Pt2AgAu (P2/m) was studied in PBEsol, where its B0 equals 214 GPa. Within PBEsol, NiInGe (F-43m) is found to have a B0 of 104 GPa.